Crystal; Symmetry; System; observed; Functional; Remark; Result
orthorhombic silver(III) oxide (Ag2O3); #43; -; formation enthalpy = 33.9 kJ/mol (298 K); DFT-LDA; doubtful: it includes the strain energy of another functional's geometry; E_f -0.21 eV/atom
triclinic AuI7Pb2; #2; (100) surface plane, 12.9 Å thick; -; r2SCAN+SOC; doubtful: it includes the strain energy of another functional's geometry; E_surf 0.09 J/m2
orthorhombic Co3Si; #63; (001) surface plane, 10.9 Å thick; -; r2SCAN+rVV10; doubtful: it includes the strain energy of another functional's geometry; E_surf 2.70 J/m2
clinopyroxene magnesium metagermanate; #15; Au substituting for Mg (site 2 of 2), x_Au = 12.5%; -; GGA-PBEsol; -; "M_tot per cell 1 μ_B; maximum spin magnetic moment on a single atom 0.473 μ_B"
rhombohedral AlAs5B2Ga2; #160; Ge substituting for Ga (site 2 of 2), sublattice concentration 1/6; -; PET-OMat-S (machine-learned potential); -; substitution energy 0.86 eV
monoclinic Cd2Te3Zn; #9; As substituting for Te (site 2 of 3), sublattice concentration 1/18; -; r²SCAN; doubtful; substitution energy 1.50 eV
tetragonal InNTiY2; #123; vanadium substituting for Ti, x_V = 25%; -; HSEsol; -; "M_tot per cell 8.553 μ_B; maximum spin magnetic moment on a single atom 2.176 μ_B"
tetragonal AuCaF4; #140; neutral Au-site vacancy, pure-element reservoirs, 24-atom supercell; -; GGA-PBEsol; -; defect formation enthalpy ΔHf -0.20 eV